Crystal & Symmetry & System & Theory & Remark & Result \\
\hline
diffusion of the pair of substitutional Al and a vacancy on Si sites in bulk C11b WSi2 & - & - & DFT (r2SCAN) & not checked against measurements & migration barrier 0.67 eV \\
gaseous NbCl5(NMe3) & - & name: pentachloro(trimethylamine)niobium & binary-encounter-Bethe (BEB) theory on Hartree-Fock orbitals with an ωB97M-V threshold & not checked against measurements & electron-impact ionization rate coefficient (Maxwellian electrons, kT = 2 eV) 3.7e-16 m³/s; electron-impact ionization rate coefficient (Maxwellian electrons, kT = 3 eV) 3.9e-15 m³/s; electron-impact ionization rate coefficient (Maxwellian electrons, kT = 5 eV) 3.1e-14 m³/s; electron-impact ionization rate coefficient (Maxwellian electrons, kT = 10 eV) 1.8e-13 m³/s \\
wurtzite GaN & P6₃mc & interstitial rhodium (Rhᵢ), charge -1, atom: Ga with 2 N at 1.87 to 1.91 Å and 1 Rh at 2.16 Å, 2.2 Å from the defect & PBEsol ΔSCF on r²SCAN geometries & such values missed their lab check, which had only other elements & core-level Ga 2p binding-energy shift (relative to the perfect crystal) -0.50 eV \\
α-quartz SiO2 & P3221 & C on Si's site next to interstitial F, net spin 0 μB at charge +1 and 1 μB at charge 0 & HISS & the same atoms are lower as another defect; a lower electronic state was found; it has rearranged away from the named sites; such values missed their lab check & vertical emission energy if radiative (electron capture at charge +1) 0.88 eV; vertical photoionization energy (hole release from charge +1) 8.09 eV \\
amorphous phase of LaAlO₃ & - & one Ne atom, at one cell's bottleneck, in a ring of 2 Al, 2 La and 4 O atoms, centred 1.15 Å from the nearest atom of the undisturbed glass, closest contact Ne to O 2.33 Å & r²SCAN+rVV10 & a learned potential made the glass; bonds of the glass change; the top is approximate, as no saddle converged & length of the hop over the barrier 4.3 Å; largest net move of an atom of the glass in the hop over the barrier 0.3 Å; barrier of that single hop from its shallower side (at coarser settings) 0.75 eV; barrier of that single hop from its deeper side (at coarser settings) 1.46 eV \\
Ge(110) with a single hydrogen atom chemisorbed on each first-layer germanium atom & - & etch step (*Ge)(*GeH)GeF2 + HF(g) + HF(g) → (*Ge)GeF3 + *GeH2 + HF(g) (HF breaking the Ge-Ge chain bond, with a second HF as the proton's relay; once the site has reacted with 1 HF), 1.36 nm² surface cell & rev-vdW-DF2//r²SCAN+rVV10 & r2SCAN+rVV10 missed its lab check on barriers & activation barrier (from the adsorbed state) 1.73 eV; transition-state energy (relative to the separated reactants) 0.92 eV; reverse barrier (from the adsorbed products) 0.92 eV \\
tetragonal tungsten nitride (W₂N) & I4₁/amd & freestanding 1.18 nm (001) film, 18 atomic planes, both surfaces ending in W 0.14 Å above the adjacent N plane as cut & PBEsol on rescaled r²SCAN geometries & this method missed its lab check on elements' work functions & work function 4.13 eV \\
pristine copper (111) substrate & - & C atom (bonded to 3 H and C; one of 2 alike) of intact adsorbed SiH3(NEt2), areal coverage of 1.14 per square nanometer & r²SCAN ΔSCF on r²SCAN+rVV10 geometries & its lab check passed, but had no case like this; the hole is probably overscreened in this small cell & core-level C 1s binding energy (from the Fermi level, calibrated to one measured line) 284.85 eV \\
baddeleyite-type HfO₂ & - & sulfur–zirconium defect pair (S_O–Zr_Hf), charge +1, spin 1/2, on the O site with 3 Hf at a mean 2.08 Å, about C1 symmetry, nucleus: O with 3 Hf at 2.16 to 2.27 Å and 1 Zr at 2.23 Å, 2.82 Å from the atom with the most spin & PBEsol on HSE06 geometries & this charge is never the stable one & isotropic ¹⁷O hyperfine coupling a -13.8 MHz; axial ¹⁷O hyperfine coupling b (A∥ = a + 2b) -8.46 MHz; quadrupole coupling eQVzz/h of ¹⁷O -0.59 MHz; net spin on the atom (in its Voronoi cell) 0.058 electrons \\
monoclinic ZrO₂ & - & osmium substitutional on zirconium (Os_Zr), charge +1, spin 3/2, about C1 symmetry, nucleus: O with 1 Os at 2.04 Å and 3 Zr at 2.23 to 2.52 Å, 2.04 Å from the atom with the most spin & DD-PBE0 on HSE06 geometries & - & isotropic ¹⁷O hyperfine coupling a -2.89 MHz; axial ¹⁷O hyperfine coupling b (A∥ = a + 2b) 3.38 MHz; quadrupole coupling eQVzz/h of ¹⁷O -3.68 MHz; net spin on the atom (in its Voronoi cell) 0.117 electrons \\
Sb_Zn-doped MgZnO₂ (Pmc21) at 12.5% site fraction, 2.6×10²¹ Sb/cm³ & - & ordered alloy, neutral dopant supercell, cell not relaxed after doping (undoped r2SCAN lattice), m site, no spin-orbit & DFT (r2SCAN) & not checked against measurements; the host is distorted throughout the cell; another form is close in energy, and other methods may prefer it; the conduction band edge is ill-defined & shift on doping of the lowest level into which the conduction band edge splits (minority spin) -1.872 eV; spectral weight of the lowest level into which the conduction band edge splits (minority spin) 41 %; shift on doping of the second-lowest level into which the conduction band edge splits (minority spin) 0.909 eV; spectral weight of the second-lowest level into which the conduction band edge splits (minority spin) 54 % \\
reaction of the HF₂⁻ anion with AlCl₂(H₂O)–OAl(OH)₂(H₂O) (model compound for Al₂O₃) that cleaves the Al–O linkage in water & - & 3 additional explicit waters, etchant concentration 1 mol/L, via initial coordination of the entering group to the metal & PBE0-D3(BJ)/SMD//B3LYP-D4 & this method missed its lab check; the change with temperature is unreliable; the metal has fewer neighbors than in many solids, so may react far more easily than its film; the metal may hold too few waters; ωB97M-V's barriers on metals are below measured ones; forms with a further bridge, which can be much lower, were left out & log10 of the Eyring rate per bond in s⁻¹ (80 °C, 1 mol/L of etchant) 8.7 \\
amorphous Al2O3 & - & one triplet O2 molecule, at one cell's bottleneck, centred 1.27 Å from the nearest atom of the undisturbed glass, closest contact O to O 2.14 Å & r²SCAN+rVV10 & a learned potential made the glass; bonds of the glass change; the search can miss sites where the gas takes an electron or reacts; for the intact gas, which may also react with the glass; the gas only turns or shifts at the saddle; the gas is partly an ion, which semilocal DFT favours; the barrier is only a lower bound for its path; a lower path may be missing & length of the hop over the barrier 0.4 Å; largest net move of an atom of the glass in the hop over the barrier 1.2 Å; barrier of that single hop from its shallower side (at coarser settings) 0.20 eV; barrier of that single hop from its deeper side (at coarser settings) 0.40 eV \\
cubic Ir & Fm3̄m & F randomly substituted for Ir, c = 12.0/100 per lattice site, no phonons, direction-averaged & LDA + Kubo-Greenwood on PBEsol geometries & the lattice partly rebuilt itself on relaxing & residual resistivity 54.3 μΩ cm; residual resistivity per defect concentration 4.5 μΩ cm per % of sites \\
surface step H₂* → 2 H* over mixed Al/Sc-terminated Al₃Sc(111) carrying 6.0 I per nm² & - & surface cell area 1.16 nm² & harmonic transition-state theory on rev-vdW-DF2 & this method missed its lab check on clean surfaces' barriers & log10 of the forward rate constant in s⁻¹ (200 °C) 5.8; log10 of the forward rate constant in s⁻¹ (300 °C) 6.4; log10 of the forward rate constant in s⁻¹ (400 °C) 6.9; log10 of the backward rate constant in s⁻¹ (300 °C, per site at unit coverages) 5.0; log10 of the reaction probability per collision from the gas (300 °C, if the layer doesn't block it) -5.1 \\
sinoite (Si₂N₂O) & - & boron–nitrogen defect pair (B_Si–N_O), charge +2, C1 symmetry, local vibrational mode: the highest of 2, shared by the defect's B and N & DFT (r2SCAN) & its lab check passed, but had no case like this; the ground state's spin is unsure & harmonic wavenumber 1461 cm-1; harmonic wavenumber (¹⁵N in place of ¹⁴N at the defect's N) 1456 cm-1; harmonic wavenumber (¹⁰B in place of ¹¹B at the defect's B) 1501 cm-1; harmonic wavenumber (¹⁵N in place of ¹⁴N at an N 1.38 Å from the defect's B) 1450 cm-1 \\
a-InGaZnO₄ obtained at a quenching rate of 3 K ps⁻¹ & - & In atom (bonded to 5 O; 3.80 Å from the defect) at interstitial H (charge -1; as H on metal; nearest metals In at 1.8 Å, Zn at 2.5 Å, Ga at 2.9 Å, In at 3.1 Å and Ga at 3.1 Å) & LAK on r²SCAN geometries & such values missed their lab check, which had only other elements; a learned potential made the glass; usually not the lowest form at this charge; includes a lasting rearrangement of the glass & quadrupole coupling C_Q of ¹¹⁵In -221 MHz \\
near-interface oxygen vacancy in a-ZrO₂/a-SiO₂ & - & layer: amorphous SiO₂, distance from interface 2: 1.4 Å, bonded atoms: 2 Si + 1 Zr, Fermi level: VBM of a-ZrO₂, reference: O₂ molecules & DFT (r2SCAN) & one site in one model; not checked against measurements & formation energy (charge +2) 0.13 eV; formation energy (charge +1) 3.45 eV; formation energy (charge 0) 5.83 eV \\
non-defective Si-O bond near the SiO₂-on-GaN(11̄00) interface & - & 1.3 Å into the amorphous SiO2 from interface 1, total charge 0, reaction: Si-O + H2O → Si-OH + H-O & DFT (r2SCAN) & one path at one site in one model; the bonds that change differ from those named; may include a change elsewhere in the stack; not checked against measurements & forward barrier 2.15 eV; reverse barrier 2.49 eV; reaction energy (final less initial state) -0.34 eV \\
bare rutile GeO2(110) & - & recoil ejection of Ge from the surface, kick along the outward normal to the Ge atom, which has 6 Ge-O bonds to the surface and lies 1.09 Å below the highest atom, 1.07 nm² cell at 0 K & r²SCAN molecular dynamics & not checked against measurements & outward kinetic energy left to the GeO2 once it has escaped (estimated after a recoil of 9.551 eV) 0.47 eV; outward kinetic energy left to the GeO2 once it has escaped (estimated after a recoil of 13.39 eV) 3.54 eV; outward kinetic energy left to the GeO2 once it has escaped (estimated after a recoil of 22.31 eV) 11.28 eV \\
clean Si(001)-2×1, strained by +1.5% in its plane & - & neutral P atom on Si's site, 2.44 nm² supercell & r²SCAN+rVV10 & the reference's carrier lies at the surface, so it depends on that one's depth & Hirshfeld charge of the P atom (in the top atomic layer) -0.10 e; Hirshfeld charge of the P atom (in the second atomic layer) -0.02 e; Hirshfeld charge of the P atom (in the third atomic layer (between the dimer rows)) 0.01 e; Hirshfeld charge of the P atom (in the third atomic layer (under a dimer row)) -0.01 e; Hirshfeld charge of the P atom (in the fourth atomic layer (between the dimer rows)) 0.01 e; Hirshfeld charge of the P atom (in the fourth atomic layer (under a dimer row)) -0.02 e \\
CH₃NH* → CH₃N* + H* on Pt(111) & - & - & optB88-vdW//rev-vdW-DF2 & the same calculation in rev-vdW-DF2 missed its lab check & activation barrier from the adsorbed reactant 1.14 eV \\
reaction of the HF₂⁻ anion with SiF₃–OSi(OH)₃ (model compound for SiO₂) that cleaves the Si–O linkage in water & - & no further explicit waters, etchant at 1 mol/L, associative path & LC-ωPBE-D3(BJ)/SMD//B3LYP-D4 & this method missed its lab check; with so few waters the separated reactants lie too high, so the etchant seems too reactive & Gibbs energy of the reactant complex relative to the separated reactants (25 °C) -3.4 kJ/mol; Gibbs energy of the first transition state relative to the separated reactants (Si-F forms and H transfer, 25 °C) 9.7 kJ/mol; Gibbs energy of the first intermediate relative to the separated reactants (adduct, 25 °C) -25.1 kJ/mol; Gibbs energy of the second transition state relative to the separated reactants (Si-F forms and H transfer, 25 °C) 32.7 kJ/mol; Gibbs energy of the second intermediate relative to the separated reactants (adduct, 25 °C) -37.7 kJ/mol; Gibbs energy of the third transition state relative to the separated reactants (Si-O breaks, 25 °C) -28.8 kJ/mol \\
rs-AlN with 2.08 cation% Li and 4.17 cation% Si & - & zero stress, one Al₄₅Si₂LiN₄₈ special quasirandom structure (SQS) & HSE06 on r²SCAN+rVV10 geometries & this method missed its lab check & computed band gap (counting any defect levels) 5.43 eV \\